Formula	Space group	System	Method	Remark	Result
ordered PtSe0.5Te1.5	Cm	(010)-oriented surface, 4.0 Å thick layer	DFT (PBEsol)	-	N(E) within ~0.2 eV of EF 0.669 states/eV per atom
Mg3Sc	-	(111) slab, roughly 8 Å in thickness, outermost Mg sites occupied by Pt	revPBE	-	N(E) within ~0.2 eV of EF 0.811 states/eV per atom
LaIn3	Pm-3m	(111)-oriented surface, 10.8 Å thick layer	DFT (PBEsol)	-	N(E) within ~0.2 eV of EF 0.549 states/eV per atom
FeNi	P-6m2	(11-20)-oriented surface, 6.3 Å thick layer	vdW-DF-C09	-	N(E) within ~0.2 eV of EF 1.077 states/eV per atom; near-EF spin polarization -71.03 %; maximum local spin moment 3.119 μ_B
HfZr3	P63/mmc	(0001) surface, 10.2 Å film	DFT (PBEsol)	-	N(E) within ~0.2 eV of EF 1.454 states/eV per atom
FeCoNi	-	(100) slab, ~12 Å slab cut parallel to {0001} of the hexagonal parent structure, with Pt occupying the outermost Co sites	DFT (PBEsol)	-	N(E) within ~0.2 eV of EF 1.125 states/eV per atom; near-EF spin polarization -12.22 %; maximum local spin moment 2.234 μ_B
dhcp Co	P6_3/mmc	(0001)-oriented surface, 4.0 Å thick layer	DFT (LDA)	-	N(E) within ~0.2 eV of EF 0.806 states/eV per atom; near-EF spin polarization -51.21 %; maximum local spin moment 1.680 μ_B
AlBNSb	R3m	(11-20)-oriented surface, 5.1 Å thick layer	DFT (LDA)	-	N(E) within ~0.2 eV of EF 0.232 states/eV per atom
Cu2TlSe2	I4/mmm	(100)-oriented surface, 5.7 Å thick layer	r2SCAN+SOC	-	N(E) within ~0.2 eV of EF 0.468 states/eV per atom
Mn2AlSb	-	(100) slab, ~10 Å thick, indexed on the ordered crystal's axes	DFT (PBE)	-	N(E) within ~0.2 eV of EF 0.708 states/eV per atom; near-EF spin polarization -41.79 %; maximum local spin moment 3.255 μ_B
Ta2VCN2	Amm2	(010)-oriented surface, 13.4 Å thick layer	DFT (LDA)	-	N(E) within ~0.2 eV of EF 0.571 states/eV per atom
FeCoB	Fmmm	(110)-oriented surface, 3.6 Å thick layer	DFT (r2SCAN)	-	N(E) within ~0.2 eV of EF 0.374 states/eV per atom; near-EF spin polarization -11.91 %; maximum local spin moment 2.694 μ_B
FeB	I4_1/amd	(110)-oriented surface, 5.1 Å thick layer	DFT (PBEsol)	-	N(E) within ~0.2 eV of EF 0.669 states/eV per atom; near-EF spin polarization -38.60 %; maximum local spin moment 1.875 μ_B
NbVC	P3m1	(11-20)-oriented surface, 6.0 Å thick layer	DFT (LDA)	-	N(E) within ~0.2 eV of EF 1.002 states/eV per atom
YNi2P2	I4/mmm	-	DFT (PBEsol)	-	N(E) within ~0.2 eV of EF 0.298 states/eV per atom
Ta2ZnS4	P-3m1	-	DFT (PBE)	doubtful	N(E) within ~0.2 eV of EF 0.152 states/eV per atom
AuO2	I4_1/amd	(001)-oriented surface, 9.5 Å thick layer	DFT (PBE)	-	N(E) within ~0.2 eV of EF 1.000 states/eV per atom
SiC	Ama2	-	optB86b-vdW	-	N(E) within ~0.2 eV of EF 0.191 states/eV per atom
HfTiSi4	Amm2	(010) surface, 5.4 Å film	optB88-vdW	-	N(E) within ~0.2 eV of EF 0.781 states/eV per atom
Ga3Sn	Cm	-	DFT (PBE)	-	N(E) within ~0.2 eV of EF 0.285 states/eV per atom; avg. Fermi velocity vF 9.607 10⁵ m/s
CeRh2P2	P4/nmm	(100)-oriented surface, 8.2 Å thick layer	WC	-	N(E) within ~0.2 eV of EF 1.138 states/eV per atom
NiAs-type PtBi	P6_3/mmc	(10-10)-oriented surface, 3.8 Å thick layer	DFT (PBEsol)	-	N(E) within ~0.2 eV of EF 0.874 states/eV per atom
BaZn2Sn2	-	(100) slab, roughly 7 Å in thickness, outermost Ba sites occupied by Cs	LDA+SOC	-	N(E) within ~0.2 eV of EF 0.466 states/eV per atom
CsCl-type CoAl	-	(110)-oriented surface, 8.0 Å thick layer	DFT (PBE)	-	N(E) within ~0.2 eV of EF 0.731 states/eV per atom